Simulation summary

With vdW-DF-cx, we obtain for I2 La2 P1 (space group P-3m1) an energy of formation of -1.62 eV per atom. Calculations on Ca4 Cd1 O5 (space group C2/m) with r2SCAN meta-GGA yield an energy of formation of -2.84 eV per atom.